Formula	Case	Theory	Remark	Result
Sn(iPr)(NMe2)3 adsorbed on bare Cu(111)	coverage 0.67 per nm², intact	rev-vdW-DF2	the same calculation in r2SCAN+rVV10 missed its lab check; partly dissociated, with a bond stretched by over 18%; at best metastable, as a reacted form is lower in r2SCAN+rVV10	E_slab+ads − E_slab − E_ads,free -1.77 eV
Si0.5Ge0.5(100)-(2×1) with Cl-capped dimers (one Cl per dimer atom) and adsorbed CO2	undissociated, 0.82 molecules/nm²	r²SCAN+rVV10	not checked against measurements; one random arrangement of the alloy	E_slab+ads − E_slab − E_ads,free -0.15 eV
H2S on hydroxylated m-HfO2(-111) (2.3 terminal OH, 2.3 bridging OH, 2.3 H2O per nm²)	undissociated, 0.76 molecules/nm²	rev-vdW-DF2//r²SCAN+rVV10	not checked against measurements; at best metastable, as a reacted form is lower in r2SCAN+rVV10	E_slab+ads − E_slab − E_ads,free -0.59 eV
AlMe3 adsorbed on hydroxylated rutile SnO2(110), with 4.7 terminal OH and 4.7 bridging OH per nm²	undissociated, 0.78 molecules/nm²	ωB97M-V//r²SCAN+rVV10	not checked against measurements; depends on the slab's thickness; counts from the monomer, though the vapour can be largely dimers; at best metastable, as a reacted form is lower in r2SCAN+rVV10	E_slab+ads − E_slab − E_ads,free -1.31 eV
HF adsorbed on the (0001) face of β-Si3N4 carrying 6.0 × 10¹⁴ cm⁻² NH2 and 6.0 × 10¹⁴ cm⁻² NH	undissociated, 0.67 molecules/nm²	RPA@PBEsol//r²SCAN+rVV10	not checked against measurements	E_slab+ads − E_slab − E_ads,free -0.56 eV
SiMe3(OH) adsorbed on hydroxylated α-Al2O3(0001), with 15.3 bridging OH per nm²	undissociated, 0.73 molecules/nm²	rev-vdW-DF2//r²SCAN+rVV10	not checked against measurements	E_slab+ads − E_slab − E_ads,free -0.88 eV
SiH4 on an initially clean TiO2(001) surface, anatase polymorph	undissociated, 0.78 molecules/nm²	r²SCAN+rVV10	not checked against measurements; the real surface's reconstruction is left out; at best metastable, as a reacted form is lower in r2SCAN+rVV10	E_slab+ads − E_slab − E_ads,free -1.27 eV
benzene adsorbed on amorphous Si2N2O with 1.7 NH2, 3.4 OH and 3.4 NH per nm²	coverage 0.85 per nm², intact	r²SCAN+rVV10	not checked against measurements; one small patch, and a learned potential made the glass; the surface is metastable, as it has a lower form	E_slab+ads − E_slab − E_ads,free -0.49 eV
tBuNH2 adsorbed on amorphous SiO2 with 4.1 OH per nm²	undissociated, 0.69 molecules/nm²	RPBE-D3//r²SCAN+rVV10	the same calculation in r2SCAN+rVV10 missed its lab check; one small patch, and a learned potential made the glass; the surface is metastable, as it has a lower form; at best metastable, as a reacted form is lower in r2SCAN+rVV10	E_slab+ads − E_slab − E_ads,free -1.22 eV
MoCl5 adsorbed on Mo(110) already carrying 10.7 Si adatoms per square nanometre	supercell area of 1.12 nm²	RPBE//rev-vdW-DF2	the same calculation in rev-vdW-DF2 missed its lab check on clean surfaces; an adsorbed state may be short-lived; it may split as it lands	chemisorption or physisorption energy (negative if bound) -1.26 eV; change in adsorption energy relative to the clean surface (positive = weaker binding) 2.83 eV
SiH4 on GaN(0001) with Cl:top-Ga = 3:4	undissociated, 0.95 molecules/nm²	r²SCAN+rVV10	not checked against measurements; the slab has an unscreened polarization field	E_slab+ads − E_slab − E_ads,free -0.15 eV
Al(CH3)3(ads) on CH3-precovered Ru(0001) with a CH3 areal density of 5.9 × 10^14 cm⁻²	supercell area of 1.02 nm²	r²SCAN+rVV10//rev-vdW-DF2	the same calculation in rev-vdW-DF2 missed its lab check on clean surfaces; the layer rearranges into a higher form than its reference, and a lower one may exist	chemisorption or physisorption energy (negative if bound) -1.43 eV
Al(CH3)3 on Si(111) with every top-layer Si atom capped by one H	undissociated, 0.87 molecules/nm²	CCSD(T)-corrected RPA+rSE//r²SCAN+rVV10	not checked against measurements; counts from the monomer, though the vapour can be largely dimers	E_slab+ads − E_slab − E_ads,free -0.38 eV
H2O on the bare IrO2(110) surface	undissociated, 0.83 molecules/nm²	vdW-DF2	the same calculation in r2SCAN+rVV10 missed its lab check; the thin slab distorts	E_slab+ads − E_slab − E_ads,free -1.42 eV
hexafluoroacetylacetone (enol) adsorbed on bare monoclinic ZrO2(-111)	undissociated, 0.75 molecules/nm²	r²SCAN+rVV10	not checked against measurements; at best metastable, as a reacted form is lower in r2SCAN+rVV10	E_slab+ads − E_slab − E_ads,free -2.46 eV
trimethylaluminum (TMA) adsorbed on clean Ta(110)	undissociated, 0.81 molecules/nm²	RPA@PBEsol//r²SCAN+rVV10	not checked against measurements; counts from the monomer, though the vapour can be largely dimers; at best metastable, as a reacted form is lower in r2SCAN+rVV10	E_slab+ads − E_slab − E_ads,free -1.48 eV
CF2 adsorbed on bare Ge(100), with buckled dimers (p(2×2))	coverage 0.78 per nm², intact	RPA+rSE@PBEsol//r²SCAN+rVV10	not checked against measurements	E_slab+ads − E_slab − E_ads,free -1.49 eV
EtCpH adsorbed on Al/Ni-terminated NiAl(110)	EtCpH: 1-ethylcyclopentadiene	optB88-vdW//rev-vdW-DF2	the same calculation in rev-vdW-DF2 missed its lab check	chemisorption or physisorption energy (negative if bound) -0.78 eV; formation energy ΔEf with respect to gaseous CH4 and H2 6.30 eV
atomic H adsorbate on a bare amorphous InGaZnO4 slab	0.86 adsorbates per nm²	r²SCAN+rVV10	not checked against measurements; a self-trapped state could be lower; the gap nearly closes, so it's sensitive to the cell and method; one small patch, and a learned potential made the glass	E_slab+ads − E_slab − E_ads,free -2.91 eV; adsorption energy using one-half the total energy of free H2 as the zero -0.58 eV
Ni(CO)4 on Ni-terminated delta-Ni2Si(100) (axes b < a < c)	-	rev-vdW-DF2	this method missed its lab check; some starts fell apart, so it may be short-lived	chemisorption or physisorption energy (negative if bound) -2.02 eV; formation energy (reference phases: Ni(s), CH4(g), H2O(g), H2(g)) 6.13 eV
HCN on the Al/Sc-terminated (111) surface of Al3Sc	-	rev-vdW-DF2	this method missed its lab check	chemisorption or physisorption energy (negative if bound) -1.74 eV; ΔE_form with CH4, NH3 and H2 gases as the energy reference 1.47 eV
atomic F adsorbed on Si-terminated ZrSi2(021) (axes c < a < b)	-	r²SCAN+rVV10//rev-vdW-DF2	the same calculation in rev-vdW-DF2 missed its lab check	chemisorption or physisorption energy (negative if bound) -5.29 eV; formation energy ΔEf with respect to gaseous HF and H2 -1.62 eV
CO adsorbed on Ir(211) precovered with 3.7 O per nm²	1.09 nm² cell	rev-vdW-DF2	this method missed its lab check on clean surfaces	chemisorption or physisorption energy (negative if bound) -2.05 eV; change in adsorption energy relative to the clean surface (positive = weaker binding) 0.40 eV
NH3 adsorbed on fluorinated hexagonal La2O3(0001), with 15.0 F per nm²	undissociated, 0.83 molecules/nm²	ωB97M-V//r²SCAN+rVV10	not checked against measurements; one of several forms of this termination; the surface is metastable, as it has a lower form	E_slab+ads − E_slab − E_ads,free -0.93 eV
TiN(111) with a full layer of O in place of the next N layer, with adsorbed SiF4	undissociated, 1.08 molecules/nm²	r²SCAN+rVV10	not checked against measurements; an idealized termination	E_slab+ads − E_slab − E_ads,free -0.33 eV
CH3CH(CH3)NH2* on Si-terminated CoSi2(111)	-	r²SCAN+rVV10//rev-vdW-DF2	the same calculation in rev-vdW-DF2 missed its lab check	chemisorption or physisorption energy (negative if bound) -1.47 eV; ΔE_form with CH4, NH3 and H2 gases as the energy reference 0.87 eV
AlCpCl2 adsorbed on Al/Rh-terminated RhAl(110)	-	r²SCAN+rVV10//rev-vdW-DF2	the same calculation in rev-vdW-DF2 missed its lab check	chemisorption or physisorption energy (negative if bound) -2.99 eV; formation energy (reference phases: Al(s), CH4(g), HCl(g), H2(g)) 1.23 eV
HN(CH3)2 adsorbed on Si/Ti-terminated C54-TiSi2(131) (axes a < b < c)	-	optB88-vdW//rev-vdW-DF2	the same calculation in rev-vdW-DF2 missed its lab check	chemisorption or physisorption energy (negative if bound) -1.75 eV; ΔE_form with CH4, NH3 and H2 gases as the energy reference 0.13 eV
Ru(CO)4* on Al-terminated RuAl(100)	-	rev-vdW-DF2	this method missed its lab check	chemisorption or physisorption energy (negative if bound) -3.08 eV; formation energy (reference phases: Ru(s), CH4(g), H2O(g), H2(g)) 5.95 eV
CO adsorbed on a free monolayer of WSe2	coverage 0.66 per nm², intact	RPBE-D3//r²SCAN+rVV10	not checked against measurements	E_slab+ads − E_slab − E_ads,free -0.14 eV
SiHI3* on Si-terminated Mo5Si3(110)	-	rev-vdW-DF2	this method missed its lab check	chemisorption or physisorption energy (negative if bound) -0.88 eV; ΔE_form with HI, SiH4 and H2 gases as the energy reference -2.90 eV
CO adsorbed on Rh(111) already carrying 4.0 N adatoms per square nanometre	supercell area of 1.01 nm²	optB88-vdW//rev-vdW-DF2	the same calculation in rev-vdW-DF2 missed its lab check on clean surfaces	chemisorption or physisorption energy (negative if bound) -1.84 eV; change in adsorption energy relative to the clean surface (positive = weaker binding) 0.16 eV